Calculated properties

DFT-PBEsol gives a single Ag adatom on Al(110) (remark: the same calculation in r2SCAN+rVV10 missed its lab check on barriers) an Ea for hopping along the fast-diffusion direction of 0.499 eV, an activation energy for surface diffusion by hopping, second-lowest-barrier direction of 0.971 eV and an exchange diffusion barrier with a surface atom of 0.375 eV.

DFT-PBEsol gives atomic P on a single ZrS2 sheet (1T polytype, isolated adatom) (remark: the same calculation in r2SCAN+rVV10 missed its lab check on barriers) an Ea for hopping along the fast-diffusion direction of 0.399 eV.

DFT-PBEsol predicts that a single Sn adatom on monolayer 1T-PtS2 (remark: the same calculation in r2SCAN+rVV10 missed its lab check on barriers) has an Ea for hopping along the fast-diffusion direction of 0.066 eV.

r2SCAN+rVV10 predicts that a single Ti adatom on Ir(111) under 3% of biaxial tension (remark: not checked against measurements; the program warned about an electronic state) has an Ea for hopping along the fast-diffusion direction of 0.459 eV.